As dangling bond (backed by one As, one Ga and one In) with added SH near the interface of Al2O3 on As-terminated In0.5Ga0.5As(001), interface 2: In0.5Ga0.5As(001)/Al2O3, lower In0.5Ga0.5As face, As termination, 1.3 Å into In0.5Ga0.5As by HSE06 (remark: one site in one model; the passivant doesn't stay bonded at the defect; the defect moves or rebonds away from this site; its depth differs with its charge) => net magnetic moment (spin only) in charge state -1 1 Bohr magnetons, Hirshfeld spin moment of the As atom carrying the most spin, charge state -1 0.65 Bohr magnetons
β-Ga2O3 (space group C2/m), Hf on Ga's site next to Mg on Ga's site, charge 0, on the Ga site with 6 O at 1.94 to 2.07 Å, atom: Hf with 6 O at 1.97 to 2.19 Å, part of the defect by PBEsol ΔSCF on r2SCAN geometries (remark: such values missed their lab check, which had only other elements; the frozen core may make Hf's shifts 10 to 20% too large) => Hf 4f BE shift referenced to the hafnium-on-gallium defect with charge +1 -0.51 eV
monoclinic InGaZnO4 (IGZO) (space group P2/m), W-on-In substitution complexed with a Zn-on-Ga antisite defect (WIn–ZnGa), Ga and Zn ordered in rows, charge 0, spin 1, on the In site with 6 O at a mean 2.19 Å, about Cs symmetry, nucleus: W with 6 O at 2.02 to 2.14 Å, part of the defect and with the most spin by PBEsol on HSE06 geometries (remark: sensitive to the k-mesh) => spin-up minus spin-down electron count in the atom's Voronoi cell 1.298 electrons
gas-phase abstraction pathway from RuH2(PF3)4 + Cl to RuH(PF3)4 + HCl by PBE0-D3(BJ)//ωB97X-D3(BJ) (remark: the same calculation in ωB97M-V missed its lab check on transition metals' reaction enthalpies) => ΔrH(298 K) -116.4 kJ mol⁻¹